At the harmonic transition-state theory on RPBE//rev-vdW-DF2 level, the reaction Ru(C6H6)(tmm)* → Ru(cyclo[CCHCHCHCHCH])(tmm)* + H* on Ru(0001) (tmm: trimethylenemethane) shows a log10 of the reverse reaction rate per site in s⁻¹ at unit coverages and 300 °C of -10.5 and a log10 of the reactive sticking coefficient at 300 °C of -11.1. According to PBE0-D3(BJ)//ωB97X-D3(BJ), the gas-phase ion-pair formation e⁻ + Sn(tBu)(NMe2) → Sn(tBu)⁺ + NMe2⁻ + e⁻ (remark: not checked against measurements) has a thermodynamic threshold (T = 0 K) of 8.62 eV.